Calculated properties

When Ca2ZnBN3 (I4/mmm) is calculated with DFT (PBEsol) (remark: doubtful: it includes the strain energy of another functional's geometry), the enthalpy of mixing ΔH_mix from the P4/mmm end members Ca3BN3 and Zn3BN3 is 30.72 meV/atom.